First-principles data

Formula & Functional & Radiative time constant τR [ns] \\
\hline
OV⁰ in 3C-SiC at (+0.3, +0.3, 0)% strain & ΔSCF r²SCAN with transition dipole from the orbitals & 28.0 \\
OV⁰ (Sn cap) in cubic SiC at strain ε = (+0.1, +0.1, +2)% & ΔSCF r²SCAN with transition dipole from the orbitals & 25.6 \\